compound, space group, case, method, remark, surface energy [J/m²]
Y5Te, P4/mmm, "(110) surface, 5.4 Å film", DFT-r2SCAN, -, 0.81
RbCoBiCl₆(112̄0) surface, P312, slab thickness = 13.4 Å, DFT-r2SCAN, -, 0.15
ScTi3In3, P63/m, "(0001) surface, 11.7 Å film", DFT-PBEsol, -, 1.34
Zr₄FeCu₃(110) surface, P4/mmm, slab thickness = 11.3 Å, DFT-r2SCAN, doubtful, 1.73